Computed values

PBEsol on r²SCAN+rVV10 geometries gives a free-standing (100) film of 6 cation layers cut from polar orthorhombic (Pca21) HfO2 (polar axis c, at -1.5% biaxial strain, bare) (remark: not checked against measurements) a surface energy (mean of both faces, relative to the equally strained crystal) of 1.65 J/m², an energy relative to the bulk monoclinic (P21/c) phase without strain of 501.6 meV per cation, an energy of the equally strained crystal that it was cut from relative to the bulk monoclinic (P21/c) phase without strain of 80.7 meV per cation and a magnitude of the difference between its faces' vacuum levels of 0.00 eV. scalar-relativistic r²SCAN predicts that an isolated pair of neutral He and Ti atoms (lowest electronic state found, positive if the Ti end is positive) has a dipole moment (0.25 Å apart) of 0.56 D, a dipole moment (0.3 Å apart) of 0.55 D, a dipole moment (0.35 Å apart) of 0.63 D, a dipole moment (0.4 Å apart) of 0.39 D, a dipole moment (0.45 Å apart) of 1.66 D and a dipole moment (0.5 Å apart) of 1.89 D. PBEsol ΔSCF on r²SCAN+rVV10 geometries predicts that a C atom (in C2H5O; bonded to 2 H, O and C) of reacted Si(OEt)4 (split into C6H15O3Si (on Mo and O) and C2H5O (on Mo)) on Mo(110)-(2×1) with 0.5 ML of O in threefold hollow sites (coverage 0.89 per nm²) (remark: not checked against measurements; other products may be lower) has a core-level C 1s binding-energy shift (relative to C bonded to 2 H, O and C in gaseous Si(OEt)4, after adding the adsorbate-free surface's work function) of -0.74 eV. B3LYP-D4/C-PCM predicts that the first transition state in the aqueous cleavage of the Si-H bond of Si(SiH3)3-H (a cluster model of silicon) by HO2⁻ (keeping its O-O bond) (3 further explicit waters, etchant at 1 mol/L, associative path; at this point: Si-O forms) has a Si-H distance (bond to the leaving group) of 1.541 Å, a magnitude of the imaginary frequency of 71 cm-1, a Si-O distance (forming bond) of 2.254 Å and an angle between the forming bond and the bond to the leaving group of 177 degrees.